Computed values

At the r²SCAN+rVV10 level, MoO2Cl2 adsorbed on a full inhibitor layer of 3-hexyne (bound by hexyne + H* → C6H11*; 2.5 per nm²), less one molecule per cell, on amorphous HfO2 surface with an OH density of 6.7 nm⁻² (A = 1.19 nm² per cell) (remark: one patch of a glass that a learned potential made) shows a d(O_ads–Hf_surf), shortest of 2.29 Å, a d(Mo_ads–O_surf), shortest of 2.03 Å, a vertical distance of the precursor's Mo above the undisturbed layer's highest heavy atom of -2.6 Å and a Bader net charge of the adsorbate of -0.26 e.